Calculated properties

formula; symmetry; case; functional; remark; specific surface energy [J/m2]
B4C; Cm, No. 8; (010)-oriented surface; r²SCAN+rVV10; -; 4.0
Al7Sc8CuF48; P-1, No. 2; (101)-oriented surface; r2SCAN; -; 0.8
Ta2V3Si; P63/mmc; (10-10) surface; PBEsol; -; 2.8
ScO; Pmmn, No. 59; (021)-oriented surface; r2SCAN; -; 1.3
hollandite-type Ti3AlKO8; Cm, No. 8; (001)-oriented surface; r2SCAN; -; 0.9
Bi2Sr3Te2S4; R-3m, No. 166; (0001)-oriented surface; r²SCAN+rVV10; -; 0.1
Zn5Al7; Pmm2; (012) surface; r2SCAN; -; 0.9
CdNa2S2; Ibam, No. 72; (010)-oriented surface; r²SCAN+rVV10; -; 0.4
Cu2VO3(AsO4); Cm; (021) surface; r²SCAN+U; may be polar; 0.6
CdMgTe2; R3m, No. 160; (01-18)-oriented surface; r2SCAN; -; 0.3
Ta2LaO6; C2/m, No. 12; (110)-oriented surface; r2SCAN; -; 1.0
Ba6Sb3O2; C2/m, No. 12; (10-1)-oriented surface; r2SCAN; -; 0.4
zinc-blende InSb; F-43m; (311) surface; r²SCAN+rVV10; -; 0.6
Sc4C3; Pm-3m, No. 221; (100)-oriented surface; r²SCAN+rVV10; -; 1.4
AgMgY; P-62m, No. 189; (21-31)-oriented surface; r2SCAN; -; 1.1
GeTe2; I-42d, No. 122; (101)-oriented surface; r²SCAN+rVV10; may be polar; 0.5
RuV2Ti2; I4/mmm, No. 139; (001)-oriented surface; r2SCAN; -; 2.4
Ti15PbSr8Ba8O48; Imm2, No. 44; (100)-oriented surface; r2SCAN; may be polar; 1.5
CdGeO3; C2/c, No. 15; (110)-oriented surface; r2SCAN; -; 0.8
trirutile Ta2CuO6; -; (110)-oriented surface; r2SCAN; -; 1.0
Sc2SbTe; P63/mmc; (10-10) surface; r2SCAN; -; 0.7
K7Cs6; P6_3/mmc, No. 194; (10-10)-oriented surface; r²SCAN+rVV10; -; 0.1
PtTi3N; R-3c, No. 167; (11-23)-oriented surface; r2SCAN; -; 2.4
ZrNbN2; P63/mmc; (10-10) surface; r2SCAN; -; 1.9